amorphous InGaZnO$_{4}$, O atom (bonded to 1 In and 2 Ga; 2.88 Å from the defect) at an O vacancy (charge +2; the missing O was bonded to 2 In and 1 Ga; nearest metals Ga at 2.1 Å, In at 2.5 Å, In at 2.5 Å, Ga at 2.6 Å and Ga at 3.3 Å) by r2SCAN (remark: not checked against measurements; a learned potential made the glass; without the cell's charged background, about 0.2 eV higher per unit of positive charge; with the core hole its sign may differ) → initial-state O 1s core-level shift (CLS) from the mean O binding energy in the defect-free film 0.01 eV, initial-state O 1s core-level binding energy shift relative to the same atom in the defect-free structure 0.12 eV